DFT results

freestanding monolayer h-BN, one impact of a neutral 25 eV Cl atom, incident along the normal, on a line that passes 0.71 Å from B at the top and 0.73 Å from N at the top, slab at 0 K, depths below the host's highest atom, negative above it / r²SCAN molecular dynamics (remark: one trajectory, not a mean) / projectile kinetic energy E_k at time 52.8 fs 0.83 eV / projectile kinetic energy E_k at time 93.8 fs 0.11 eV / projectile kinetic energy E_k at time 129.8 fs 1.15 eV / projectile kinetic energy E_k at time 161 fs 0.44 eV / projectile kinetic energy E_k at time 241.3 fs 0.26 eV / projectile kinetic energy E_k at time 283.2 fs 0.18 eV
p(2×2) asymmetric-dimer model of clean Si(100), one impact of a neutral 50 eV Ne atom, incident along the normal, on a line that passes 1.79 Å from Si at the top and 0.84 Å from Si 1.4 Å below the top, slab at 0 K, depths below the host's highest atom, negative above it / r²SCAN molecular dynamics (remark: one trajectory, not a mean) / projectile kinetic energy E_k at time 0.6 fs 49.98 eV / projectile kinetic energy E_k at time 3.6 fs 49.84 eV / projectile kinetic energy E_k at time 6.6 fs 49.29 eV / projectile kinetic energy E_k at time 9.6 fs 47.79 eV / projectile kinetic energy E_k at time 12.6 fs 44.78 eV / projectile kinetic energy E_k at time 15.8 fs 38.72 eV
GaN (0001) bearing three Cl atoms for each four Ga atoms of the top layer, one impact of a neutral 25 eV Ar atom, incident along the normal, aimed at a point 0.1 Å from the middle of the widest gap between the top atoms, on a line that passes 0.89 Å from Ga 0.1 Å below the top and 0.96 Å from N 0.7 Å below the top, slab at 0 K, depths below the host's highest atom, negative above it / r²SCAN molecular dynamics (remark: one trajectory, not a mean) / projectile kinetic energy E_k at time 1.2 fs 25.03 eV / projectile kinetic energy E_k at time 7.1 fs 24.92 eV / projectile kinetic energy E_k at time 13 fs 24.20 eV / projectile kinetic energy E_k at time 19.1 fs 22.12 eV / projectile kinetic energy E_k at time 25.6 fs 19.24 eV / projectile kinetic energy E_k at time 32.5 fs 16.53 eV
α-quartz SiO2(0001) with 9.7 geminal silanols per nm², after 9.7 exchanges per nm² of OH for Cl, one impact of a neutral 25 eV Ar atom, incident along the normal, on a line that passes 1.93 Å from Cl 0.7 Å above the top and 0.54 Å from O 1.4 Å below the top, slab at 0 K, depths below the host's highest atom, negative above it / r²SCAN molecular dynamics (remark: the total energy wasn't well conserved; one trajectory, not a mean) / projectile kinetic energy E_k at time 1.2 fs 25.02 eV / projectile kinetic energy E_k at time 7.1 fs 24.96 eV / projectile kinetic energy E_k at time 13 fs 24.55 eV / projectile kinetic energy E_k at time 19 fs 23.19 eV / projectile kinetic energy E_k at time 25.1 fs 21.11 eV / projectile kinetic energy E_k at time 31.4 fs 18.90 eV
rearranged form of amorphous Si3N4 with F and NH, one impact of a neutral 35 eV Ar atom, incident along the normal, aimed at a point 0.1 Å from the highest Si atom, on a line that passes 0.69 Å from F 0.6 Å above the top and 0.10 Å from Si 0.8 Å below the top, slab at 0 K, depths below the host's highest atom, negative above it / r²SCAN molecular dynamics (remark: the total energy wasn't well conserved; one trajectory, not a mean; a learned potential made the glass) / projectile kinetic energy E_k at time 33.1 fs 7.22 eV / projectile kinetic energy E_k at time 48.8 fs 2.02 eV / projectile kinetic energy E_k at time 84.1 fs 3.24 eV / projectile kinetic energy E_k at time 99.6 fs 3.34 eV / projectile kinetic energy E_k at time 115.3 fs 3.46 eV / projectile kinetic energy E_k at time 145.9 fs 3.51 eV
(2×1) O overlayer of 0.5 ML coverage on Mo(110), O in threefold hollows, one impact of a neutral 50 eV Ar atom, incident at 75° from the normal, on a line that passes 1.77 Å from O 1.1 Å above the top and 0.94 Å from O 1.1 Å above the top, slab at 0 K, depths below the host's highest atom, negative above it / r²SCAN molecular dynamics (remark: one trajectory, not a mean) / projectile kinetic energy E_k at time 25.9 fs 49.95 eV / projectile kinetic energy E_k at time 30.1 fs 49.66 eV / projectile kinetic energy E_k at time 60 fs 47.53 eV / projectile kinetic energy E_k at time 71.3 fs 42.31 eV / projectile kinetic energy E_k at time 86.7 fs 43.37 eV / projectile kinetic energy E_k at time 122.5 fs 43.66 eV
bare Ge(100), with buckled dimers (p(2×2)), one impact of a neutral 25 eV Ar atom, incident along the normal, aimed at a point 0.1 Å from the highest Ge atom, on a line that passes 0.10 Å from Ge at the top and 1.87 Å from Ge 1.6 Å below the top, slab at 0 K, depths below the host's highest atom, negative above it / r²SCAN molecular dynamics (remark: one trajectory, not a mean) / projectile kinetic energy E_k at time 1.2 fs 25.00 eV / projectile kinetic energy E_k at time 7.1 fs 24.87 eV / projectile kinetic energy E_k at time 13.1 fs 24.07 eV / projectile kinetic energy E_k at time 19.2 fs 20.51 eV / projectile kinetic energy E_k at time 26.6 fs 4.10 eV / projectile kinetic energy E_k at time 31.3 fs 0.23 eV
bare a-Al₂O₃, one impact of a neutral 35 eV Ar atom, incident along the normal, aimed at a point 0.1 Å from the highest atom, which is O, on a line that passes 0.10 Å from O at the top and 1.49 Å from Al 0.5 Å below the top, slab at 0 K, depths below the host's highest atom, negative above it / r²SCAN molecular dynamics (remark: the total energy wasn't well conserved; one trajectory, not a mean; a learned potential made the glass) / projectile kinetic energy E_k at time 43.5 fs 1.39 eV / projectile kinetic energy E_k at time 74.4 fs 0.53 eV / projectile kinetic energy E_k at time 156.5 fs 0.44 eV / projectile kinetic energy E_k at time 224.1 fs 0.83 eV / projectile kinetic energy E_k at time 256.2 fs 0.83 eV / projectile kinetic energy E_k at time 321.8 fs 0.76 eV
bare (100)-oriented MgO surface, one impact of a neutral 15 eV Ar atom, incident along the normal, on a line that passes 1.09 Å from O at the top and 1.11 Å from Mg at the top, slab at 0 K, depths below the host's highest atom, negative above it / r²SCAN molecular dynamics (remark: the total energy wasn't well conserved; one trajectory, not a mean) / projectile kinetic energy E_k at time 74.7 fs 0.35 eV / projectile kinetic energy E_k at time 104.7 fs 1.83 eV / projectile kinetic energy E_k at time 122.7 fs 3.42 eV / projectile kinetic energy E_k at time 136.8 fs 4.06 eV / projectile kinetic energy E_k at time 151.4 fs 4.08 eV / projectile kinetic energy E_k at time 166 fs 4.04 eV
initially bare TiN(100), after adding 8.4 O per nm², one impact of a neutral 25 eV Ar atom, incident along the normal, aimed at a point 0.1 Å from the highest Ti atom, on a line that passes 0.10 Å from Ti at the top and 1.90 Å from O 0.2 Å above the top, slab at 0 K, depths below the host's highest atom, negative above it / r²SCAN molecular dynamics (remark: one trajectory, not a mean) / projectile kinetic energy E_k at time 44.8 fs 1.94 eV / projectile kinetic energy E_k at time 63.7 fs 2.61 eV / projectile kinetic energy E_k at time 82 fs 2.65 eV
graphite(0001), one impact of a neutral 80 eV Ar atom, incident along the normal, aimed at a point 0.1 Å from the middle of the widest gap between the top atoms, on a line that passes 1.32 Å from C at the top and 1.36 Å from C at the top, slab at 0 K, depths below the host's highest atom, negative above it / r²SCAN molecular dynamics (remark: one trajectory, not a mean) / projectile kinetic energy E_k at time 0.7 fs 80.01 eV / projectile kinetic energy E_k at time 4 fs 79.53 eV / projectile kinetic energy E_k at time 7.3 fs 76.04 eV / projectile kinetic energy E_k at time 10.8 fs 62.14 eV / projectile kinetic energy E_k at time 13.1 fs 47.82 eV / projectile kinetic energy E_k at time 14.9 fs 38.56 eV
reconstructed clean m-HfO₂(001) surface, one impact of a neutral 25 eV Ar atom, incident along the normal, aimed at a point 0.1 Å from the highest Hf atom, on a line that passes 1.72 Å from O at the top and 0.10 Å from Hf 0.9 Å below the top, slab at 0 K, depths below the host's highest atom, negative above it / r²SCAN molecular dynamics (remark: one trajectory, not a mean) / projectile kinetic energy E_k at time 39.9 fs 10.95 eV / projectile kinetic energy E_k at time 48.6 fs 12.13 eV / projectile kinetic energy E_k at time 57.1 fs 12.18 eV / projectile kinetic energy E_k at time 65.6 fs 12.17 eV
pristine copper (111) surface, one impact of a neutral 50 eV Ar atom, incident at 75° from the normal, on a line that passes 1.68 Å from Cu at the top and 0.98 Å from Cu at the top, slab at 0 K, depths below the host's highest atom, negative above it / r²SCAN molecular dynamics (remark: one trajectory, not a mean) / projectile kinetic energy E_k at time 25.9 fs 49.81 eV / projectile kinetic energy E_k at time 30.1 fs 49.70 eV / projectile kinetic energy E_k at time 59.7 fs 47.17 eV / projectile kinetic energy E_k at time 74.4 fs 44.76 eV / projectile kinetic energy E_k at time 85.8 fs 46.62 eV / projectile kinetic energy E_k at time 115.9 fs 47.80 eV